HSE06 on r2SCAN geometries run on amorphous form of In₂O₃, In atom (bonded to 5 O at 2.06 to 2.22 Å) (the higher in coupling of 2 such), defect-free, quenched sample 3 (remark: such values missed their lab check, which had only other elements; a learned potential made the glass) finished: ¹¹⁵In nuclear quadrupole coupling constant (C_Q) = 345 MHz
r2SCAN on HSE06 geometries run on monoclinic ordered Hf₀.₅Zr₀.₅O₂ [Pc], Al-for-Hf substitution (Al_Hf), polar orthorhombic phase, Hf and Zr in alternate (001) planes, charge +1, spin 1, about C1 symmetry, nucleus: O with 1 Al at 1.88 Å and 2 Zr at 2.06 to 2.22 Å, 2.61 Å from the atom with the most spin (remark: a lower, rearranged state exists) finished: Voronoi spin population of the atom = 0.078 electrons
r2SCAN+rVV10 run on α-cristobalite SiO₂(101) with 4.9 × 10¹⁴ F atoms per cm², etch step (*O)2SiF2 + H(g) → (*O)SiHF2 + *O• (H• breaking the Si-O back bond, from the Si side; once the site has reacted with 1 HF), 1.63 nm² cell (remark: not checked against measurements; other bonds change too) finished: reaction energy from the separated reactants to the product = 1.73 eV
r2SCAN meta-GGA run on W-substituted beta-Ga₂O₃ (C2/m, Ga-site fraction 1.67%, dopant concentration 6.3×10²⁰ cm⁻³), periodic array of neutral dopants, site beside 6 O, at the undoped r2SCAN lattice, site symmetry m, no spin-orbit coupling (remark: the same calculation in HSE06 missed its lab check; dopant states pin the Fermi level, so the carrier count is an estimate) finished: Fermi level relative to the valence band maximum = 3.392 eV, absorption-edge blueshift = 0.426 eV